Formula	Space group	Method	Result
Ag-Au-Zn compound AgAuZn	Cm	r²SCAN	unscreened plasma energy of free electrons 8.61 eV; least unscreened plasma energy over polarisations 8.18 eV; plasmonic quality −ε1/ε2 at 633 nm 2.8; sunlight absorbed by an opaque piece 16 %; daylight through a 10 nm film 41 %; width of hyperbolic range 0.00 eV
aluminum tantalum sulfide (AlTa4S8)	P63/mmc	r²SCAN	unscreened plasma energy of free electrons 2.58 eV; least unscreened plasma energy over polarisations 1.93 eV; lowest plasmon 0.81 eV; width of clear window above plasmon 0.38 eV; sunlight absorbed by an opaque piece 69 %; daylight through a 10 nm film 53 %